Simulation summary

| Crystal | Symmetry | Case | Functional | Remark | Computed energy gap [eV] |
|---|---|---|---|---|---|
| Lu15Bi16RhO48 | R3 | - | r²SCANh | - | 3.28 |
| Ag23Hg(CO4)(AsO4)7 | P1 | - | r2SCAN | - | 0.24 |
| Cd4Zn4S7 | F-43m | - | G0W0 with spin-orbit coupling | - | 2.27 |
| NbCu3Po4 | P-43m | - | DD-r²SCANH with spin-orbit coupling | - | 1.03 |
| Rb2Pt3SnTe6 | R-3m | - | HSE06 | - | 0.20 |
| CaLuTiO4F | Pnma | - | HSE06 | - | 5.23 |
| MnIrTe4 | P-3m1 | - | r2SCAN | - | 0.00 |
| CaB2O4 | Pbcn | - | HSE06 | - | 7.15 |
| LaYO2(CN2) | P2_1/m | - | HSE06 | - | 5.01 |
| Sb4(AsN2)(N3)11 | P1 | nonmagnetic calculation | r²SCAN+rVV10 | - | 1.73 |
| LiPt4Te4 | P-3m1 | - | r²SCAN+D4 | - | 0.00 |
| Sn3GeO8 | C2/c | - | HSE06 | - | 3.25 |
| Ca3Y4F18 | I-43m | - | HSE06 | - | 9.72 |
| HfTiW2C4 | P6_3mc | - | r2SCAN | - | 0.00 |
| PbAl4O7 | C2/c | - | r2SCAN | - | 4.06 |
| Pr3Tb3Al2Br6 | Fmmm | - | vdW-DF2 | 4f levels left out | 0.00 |
| PrAlO3 | Pm-3m | - | HSE06 | 4f levels left out | 4.34 |
| barium thorium oxide | Pnma | - | HSE06 | - | 5.54 |
| ReAlSi | Cmcm | - | r2SCAN | - | 0.48 |
| Li5AlF8 | Pmc2_1 | - | HSE06 | - | 10.17 |
| PdAg4Au7 | P2/m | - | r2SCAN | - | 0.00 |
| GaAl12 | R-3m | - | r2SCAN | - | 0.00 |
| CsBa2TaNb2O10 | P4/mmm | - | HSE06 | - | 3.39 |
| Ti2Al5Ge | Cmmm | - | PBEsol | - | 0.00 |
| NaAl2TaN4 | P-3m1 | - | r²SCAN+rVV10 | - | 1.16 |
| Ag7BeHgIn23As16Se16 | P1 | - | HSEsol | - | 0.42 |
| Ti4Ge7MoF32 | P1 | - | r²SCAN+U+rVV10 | - | 1.80 |
| MgScCrS4 | Imma | - | HSE06 | - | 2.52 |
| LiDyOF2 | Cmcm | - | HSE06 | 4f levels left out | 6.74 |
| LiMg2CdAlS5 | Cc | - | HSE06 | - | 3.78 |
| CsScSe2 | R-3m | - | HSE06 | - | 2.23 |
| Hg2In30O46(O2) | P1 | - | r2SCAN | - | 0.81 |